At the r2SCAN level, VRh2Ir [Amm2] shows a volume of 13.5 Å³ per atom.
According to r2SCAN, BaRh6Ge4 [P-6m2] has a volume of 16.1 Å³ per atom.